First-principles data

Task: estimate the rev-vdW-DF2 result for PoTe3Cl4 (Cm) (remark: doubtful: it includes the strain energy of another functional's geometry).
Answer: heat of formation -0.5 eV per atom

Task: estimate the HSE result for TaWRu4Ir2 (C2/m).
Answer: heat of formation -0.4 eV per atom

Q: What does LDA give for LaGaOSeS (P21/m) (remark: doubtful: it includes the strain energy of another functional's geometry)?
A: The heat of formation is -2.0 eV per atom.

Q: What does PET-OMat-S (machine-learned potential) give for Fe2InPb (Imm2)?
A: The heat of formation is 0.2 eV per atom.